## Mg2Pt2Sn (Immm)
r2SCAN meta-GGA results
stiffness coefficient c44: 10.6 GPa
stiffness coefficient c55: 27.5 GPa
stiffness coefficient c66: 40.8 GPa

## Bi2Se (P-3m1)
r2SCAN+rVV10 results
Bi 6s partial density of states at the Fermi level per eV per Bi atom: 0.048
Bi 6p partial density of states at the Fermi level per eV per Bi atom: 0.46
Se 4p partial density of states at the Fermi level per eV per Se atom: 0.35

## CuP4S3Br (P-1)
r2SCAN+rVV10 results
shortest P–S distance: 2.08 angstrom
shortest Cu–P distance: 2.20 angstrom
shortest Cu–Br distance: 2.42 angstrom

## Hf2AuGa2 (P4/mbm, no. 127)
r2SCAN meta-GGA results
mean interband ε″ (800–2500 nm): 25